1. surface-hydroxylated m-ZrO2(-111) (4.5 OH_br/nm²), C atom (bonded to 3 H and Hf) of intact adsorbed Hf(MeCp)2Me(OMe), coverage 0.75 per nm²: HSE06 ΔSCF on r2SCAN+rVV10 geometries (remark: its lab check passed, but had no case like this) C 1s core-level binding energy (CLBE, from the surface's pre-adsorption vacuum level, aligned to one measured peak) 287.68 eV
2. hydroxylated (001) face of anatase-phase TiO2 bearing 4.7 terminal OH groups per square nanometer, C atom (in C4H9O; bonded to 3 H and C; one of 3 alike) of the adsorbed product of the step OH* + tBuOH → OtBu* + H2O, coverage 0.78 per nm²: PBEsol ΔSCF on r2SCAN+rVV10 geometries (remark: the real surface's full reconstruction is left out; the product may have lower forms) C 1s core-level binding energy (CLBE, from the surface's pre-adsorption vacuum level, aligned to one measured peak) 289.84 eV
3. amorphous InGaZnO4 with 6.9 OH per nm², C atom (in C5H14NOSn; bonded to 3 H and N; one of 2 alike) of the adsorbed product of the step O-Sn(iPr)(NMe2)2* + H2O → O-Sn(iPr)(NMe2)(OH)* + HNMe2 (earlier: Sn(iPr)(NMe2)3 binds at O-H and loses NMe2 as HNMe2), coverage 0.86 per nm²: r2SCAN ΔSCF on r2SCAN+rVV10 geometries (remark: its lab check passed, but had no case like this; one small patch, and a learned potential made the glass; the surface is metastable, as it has a lower form; the product may have lower forms) C 1s core-level binding energy (CLBE, from the surface's pre-adsorption vacuum level, aligned to one measured peak) 290.47 eV
4. hydroxylated monoclinic HfO2(-111), with 2.3 terminal OH, 2.3 bridging OH and 2.3 H2O per nm², C atom (bonded to 3 H and C) of intact adsorbed EtOH, coverage 0.76 per nm²: PBEsol ΔSCF on r2SCAN+rVV10 geometries (remark: its lab check passed, but had no case like this) C 1s core-level binding energy (CLBE, from the surface's pre-adsorption vacuum level, aligned to one measured peak) 290.60 eV
5. F-terminated amorphous SiO2 (4.1 F nm⁻²), C atom (bonded to H, 2 C and Hf; one of 5 alike) of intact adsorbed HfCp(NMe2)3, coverage 0.69 per nm²: PBEsol ΔSCF on r2SCAN+rVV10 geometries (remark: its lab check passed, but had no case like this; one small patch, and a learned potential made the glass; the surface is metastable, as it has a lower form) C 1s core-level binding energy (CLBE, from the surface's pre-adsorption vacuum level, aligned to one measured peak) 290.46 eV
6. hydroxylated wurtzite ZnO(0001), with 5.6 bridging OH per nm², C atom (in C2H5; bonded to 3 H and C) of reacted GaEt3 (split into C4H10Ga (on O) and C2H5 (on Zn)), coverage 0.92 per nm²: r2SCAN ΔSCF on r2SCAN+rVV10 geometries (remark: its lab check passed, but had no case like this; the slab has an unscreened polarization field; the slab's own field lowers the top's lines by roughly 0.2 eV against the substrate's; other products may be lower) C 1s core-level binding energy (CLBE, from the surface's pre-adsorption vacuum level, aligned to one measured peak) 287.56 eV
7. a-Al2O3 functionalized with OH at 7.2 groups/nm², C atom (in C8H25N4Zr; bonded to 3 H and N; one of 8 alike) of reacted Zr(NMe2)4 (turned into C8H25N4Zr (with H from the slab, on O)), coverage 0.45 per nm²: PBEsol ΔSCF on r2SCAN+rVV10 geometries (remark: its lab check passed, but had no case like this; one small patch, and a learned potential made the glass; the surface is metastable, as it has a lower form; other products may be lower) C 1s core-level binding energy (CLBE, from the surface's pre-adsorption vacuum level, aligned to one measured peak) 290.31 eV
8. TiN(111), with a full layer of O in the places of the next N, and H on one O in three, C atom (in C8H27HfN4; bonded to 3 H and N; one of 8 alike) of reacted Hf(NMe2)4 (turned into C8H27HfN4 (with H3 from the slab, on O)), coverage 0.62 per nm²: RPBE ΔSCF on r2SCAN+rVV10 geometries (remark: its lab check passed, but had no case like this; an idealized termination; other products may be lower; the hole is probably overscreened in this small cell) C 1s BE (vs. E_F, one-point calibration to experiment) 287.20 eV